Computed values

* Ag-Pt-Pd compound Ag2PtPd (P4/mmm): MACE-MPA-0 (machine-learned potential) formation energy 0.01 eV per atom
* In4AlP4Bi (Imm2): r²SCAN formation energy -0.32 eV per atom
* Zr-Cu-Ag-Ga compound Zr8CuAgGa2 (P422): LDA (remark: doubtful: it includes the strain energy of another functional's geometry) formation energy -0.28 eV per atom
* indium gallium arsenide In2GaAs3 (Imm2): r²SCAN formation energy -0.40 eV per atom